First-principles data

With PBE+D3(BJ), we obtain for a sheet of Sb4SSeTe4 (space group Cm) (1 layer) a cleavage energy E_cl of 0.46 J/m^2.